Computed values

[r²SCAN] Ti4NbCo5 (P4/mmm): n(Ti 3d) per atom summed over filled states = 2.9, normalized first moment of the occupied Ti 3d projected density of states about E_F = -2.33 eV, n(Nb 4d) per atom summed over filled states = 4.4, normalized first moment of the occupied Nb 4d projected density of states about E_F = -2.49 eV, n(Co 3d) per atom summed over filled states = 7.7, normalized first moment of the occupied Co 3d projected density of states about E_F = -2.65 eV
[r²SCAN] SiO2 (P21/c): modulus of rigidity = 21.8 GPa, elastic modulus (E) = 42.4 GPa, Poisson's ratio σ = -0.03, density = 2.34 g/cc, bulk modulus B = 12.3 GPa, universal anisotropy factor A_U = 2.9; vs expt.: SiO2 (amorphous): Poisson's ratio = 0.17; SiO2 (amorphous, fused quartz fiber): density = 2.2 g/cm³; SiO2 (amorphous, silica glass): Young's modulus = 69 GPa (fibre); SiO2 (amorphous, vitreous): shear modulus = 31 GPa (298 K); SiO2 (α-quartz): bulk modulus = 37.8 GPa (298 K, adiabatic, isotropic average)
[r²SCAN] Ba3YPtRuO9 (C2/m), 99Ru Mössbauer spectrum: Ru Mössbauer shift δ (w.r.t. Ru metal) = 0.04 mm/s, quadrupolar coupling constant at the Ru nucleus = -0.04 mm/s, EFG tensor eigenvalue V_zz for Ru = -0.56 ×10²¹ V/m², electric field gradient asymmetry η at the ruthenium nucleus = 0.48
[HSE06] Sr4CaO5 (I4/m): calculated energy band gap = 4.88 eV
[r²SCAN] Ca3Pd2Cu (Pnma): shortest Pd–Cu bond length = 2.53 Å, shortest Ca–Cu bond length = 2.94 Å
[r²SCAN+U shifted to the HSE06 gap] Ce2Hf2O7 (Fd-3m): direct absorption edge (α = 10 μm⁻¹) = 7.14 eV, α at 589 nm (direct transitions only) = 0.00 per μm, limiting efficiency of a 0.5-micrometre-thick solar cell based on the direct absorption spectrum = 0.2 %
[r²SCAN+rVV10] K2PtSe2 (Immm): stiffness coefficient c44 = 15.8 GPa, stiffness coefficient c55 = 9.9 GPa, stiffness coefficient c66 = 24.1 GPa
[r²SCAN] Ni2Cu3Al (Cmmm): intraband plasma frequency = 5.66 eV, root-mean-square Fermi velocity = 6.71 ×10⁵ m/s, interconnect figure of merit ρλ = 10.9 ×10⁻¹⁶ Ω m², smallest intraband plasma frequency = 4.46 eV, plasma frequency along the direction where it is highest = 6.77 eV, resistivity–mean free path product along the best axis = 7.87 ×10⁻¹⁶ Ω m²
[r²SCAN] LaNi5Si2 (Immm): n(Si 3p) per atom summed over filled states = 3.1, normalized first moment of the occupied Si 3p projected density of states about E_F = -4.13 eV
[r²SCAN+rVV10] C2H4N2O2 (P2_1/c): n(C 2p) per atom summed over filled states = 2.6, occupied C 2p band center relative to the valence band maximum = -5.11 eV, n(H 1s) per atom summed over filled states = 0.5, occupied H 1s band center relative to the valence band maximum = -6.76 eV, n(O 2p) per atom summed over filled states = 4.5, occupied O 2p band center relative to the valence band maximum = -3.28 eV
[r²SCAN] LaY2Pt (Pnma): calculated energy band gap = 0.00 eV
[r²SCAN] VPt6Sn (P4/mmm): K_0 = 234 GPa